DFT results

* orthorhombic K₂NiP₂ (potassium nickel phosphide) (#63): r2SCAN bulk modulus B0 27 GPa
* Al16Ti7OsO40 (Fmm2): r2SCAN bulk modulus B0 202 GPa
* hexagonal intermetallic HfFe₃ (#194): r2SCAN bulk modulus B0 159 GPa
* monoclinic PbMg₁₈Hg₁₇S₃₆ (lead magnesium mercury sulfide) (#5): r2SCAN bulk modulus B0 58 GPa
* PrPdIn (P-62m): r2SCAN bulk modulus B0 85 GPa
* SnBr2F2 (C2/c): r2SCAN+rVV10 bulk modulus B0 11 GPa
* tetragonal intermetallic Ti₂AuAl (#123): r2SCAN bulk modulus B0 138 GPa
* Zr4InGe7 (Pmm2): r2SCAN bulk modulus B0 107 GPa
* cubic intermetallic TaNb₆In (#200): r2SCAN bulk modulus B0 174 GPa
* K3BiAs6Se12 (P-3): r2SCAN bulk modulus B0 14 GPa
* tetragonal MgInAlTe₄ (magnesium indium aluminum telluride) (#82): r2SCAN+rVV10 bulk modulus B0 30 GPa
* orthorhombic intermetallic MnFeCo₆ (#38): r2SCAN+rVV10 bulk modulus B0 197 GPa